Cd2SnGeP4 (I-4) was studied in DFT-HSE06, where its theoretical energy band gap equals 1.40 eV.

GaBeAsTe (I2₁2₁2₁, #24) was studied in r2SCAN+rVV10, where its theoretical energy band gap equals 1.36 eV.

Within DFT-HSE06, ScLuSr₃O₆ (R3̄c, #167) is found to have a theoretical energy band gap of 5.37 eV.

mercury tungstate (Pca2₁, #29) was studied in r2SCAN+rVV10, where its theoretical energy band gap equals 2.67 eV.

Within r2SCANh, Mo₈In₁₆O₄₇Se (Pm, #6) is found to have a theoretical energy band gap of 1.08 eV.

Within r2SCANh, IrSn₅Ga₁₉O₄₀ (Cm, #8) is found to have a theoretical energy band gap of 1.86 eV.

HfGeO4 (I41/a) was studied in G0W0 with spin-orbit coupling, where its theoretical energy band gap equals 6.89 eV.

LiTm2PS2 (P-3m1) was studied in DFT-r2SCAN (remark: 4f levels left out), where its theoretical energy band gap equals 0.92 eV.

Within DFT-r2SCAN, Fe₂Ca₃Te₂O₁₂ (I4₁/acd, #142) is found to have a theoretical energy band gap of 2.22 eV.

Within DFT-HSE06, Ac₂Sr₂₉O₃₂ (C2/m, #12) is found to have a theoretical energy band gap of 4.34 eV.

Within G0W0 with spin-orbit coupling, Ga₂TlN₃ (Cmc2₁, #36) is found to have a theoretical energy band gap of 1.28 eV.

WTeS (Cm) was studied in DFT-HSE06, where its theoretical energy band gap equals 1.40 eV.